{"formula": "Y8Pd2Cu", "sg": "C2/m", "xc": "r²SCAN", "Js [T]": 0.019, "spin polarization P at the Fermi energy [%]": -7}
{"formula": "Ti₆InSb", "sg": "Pm-3", "xc": "r²SCAN", "Js [T]": 0.56, "spin polarization P at the Fermi energy [%]": -4}
{"formula": "CrNp₂S₆", "sg": "P2₁/c", "xc": "r²SCAN", "Js [T]": 0.52, "spin polarization P at the Fermi energy [%]": 84}
{"formula": "La₅Pd₂Bi", "sg": "I4/mcm", "xc": "r²SCAN", "Js [T]": 0.045, "spin polarization P at the Fermi energy [%]": -3}
{"formula": "Rb₃LiU₂Te₆", "sg": "C2/m", "xc": "r²SCAN+rVV10", "Js [T]": 0.10, "spin polarization P at the Fermi energy [%]": 100}
{"formula": "Ti₅MnRu₆", "sg": "Immm", "xc": "r²SCAN", "Js [T]": 0.26, "spin polarization P at the Fermi energy [%]": 56}
{"formula": "KReCl6", "sg": "F-43m", "xc": "r²SCAN+rVV10", "Js [T]": 0.11, "spin polarization P at the Fermi energy [%]": 100}
{"formula": "ZrNb₃(PO₄)₆", "sg": "R3", "xc": "r²SCAN", "Js [T]": 0.023}
{"formula": "Sr2Ca3Si4", "sg": "P21/c", "xc": "r²SCAN", "Js [T]": 0.032, "spin polarization P at the Fermi energy [%]": -38}
{"formula": "Y₅Mg₄Al", "sg": "P4/mmm", "xc": "r²SCAN", "Js [T]": 0.039, "spin polarization P at the Fermi energy [%]": 7}
{"formula": "CeAl(BO₃)₂", "sg": "R-3", "xc": "r²SCAN+U", "Js [T]": 0.11}
{"formula": "W₁₃Mn₃", "sg": "Amm2", "xc": "r²SCAN", "Js [T]": 0.29, "spin polarization P at the Fermi energy [%]": 35}